Computed values

[r2SCAN+rVV10] H-covered Si(111) surface, apart from the reacting sites, reaction SnCl4(g) → SnCl3* + Cl* (dissociative adsorption) at two neighbouring top atoms (bare Si and bare Si), 1.15 nm² surface cell (remark: not checked against measurements): energy of reaction, from isolated reactants to product = -3.32 eV
[ωB97M-V//ωB97X-D3(BJ)] IrO2Cl⁺ → O⁺ + IrOCl in the gas phase (remark: not checked against measurements): E_diss at 0 K = 7.83 eV